Ga4InAlP4As2 in Cm, monoclinic, -1% (100) biaxial strain by GGA-PBEsol -> directional harmonic mean hole mass ⟨1/mh*⟩⁻¹ 0.201 mₑ, strain-induced change in total energy 2.390 meV atom⁻¹, mean in-plane stress σ∥ (positive = tensile) -1.785 GPa
B2S3 in R-3c, rhombohedral by vdW-DF -> directional harmonic mean hole mass ⟨1/mh*⟩⁻¹ 0.740 mₑ
BiLiO3 in R-3c, rhombohedral by r²SCAN (remark: doubtful) -> directional harmonic mean hole mass ⟨1/mh*⟩⁻¹ 2.456 mₑ
In5GaSe6, sheet, -1.5% biaxial strain in its plane by GGA-PBEsol -> directional harmonic mean hole mass ⟨1/mh*⟩⁻¹ 3.352 mₑ, strain-induced change in total energy 3.737 meV atom⁻¹, mean in-plane stress (σxx + σyy)/2 (negative in compression) -1.170 N/m